DFT results

compound & space group & method & result \\
\hline
zirconium disilicide & Fddd, #70 & r²SCAN & shortest Si–Si bond length 2.62 Å; minimum zirconium–silicon bond distance d_min 2.71 Å \\
Mg₃PdPt₂Ga₃ & P6̄2m, #189 & r²SCAN & interband contribution to ε2 at 0.5 eV 74; interband contribution to ε2 at 0.75 eV 46; interband contribution to ε2 at 1 eV 46; interband contribution to ε2 at 1.25 eV 43; interband contribution to ε2 at 1.5 eV 32; interband contribution to ε2 at 2 eV 19 \\
Rb₃CrCl₇ & P4/mbm, #127 & HSE06 & theoretical direct band gap 0.79 eV \\
Sr₂HgNpO₆ & C2/m, #12 & r2SCAN shifted to the HSE06 gap & direct-transition absorption onset at α = 1 × 10⁴ cm⁻¹ 3.29 eV; theoretical onset–gap separation (E_onset − E_gap) 0.54 eV; direct-transition absorption onset at α = 10 × 10⁴ cm⁻¹ 3.79 eV; direct absorption coefficient at 589 nm 0.00 per μm; ideal PCE at 0.5 μm absorber thickness (direct transitions only) 2.9 % \\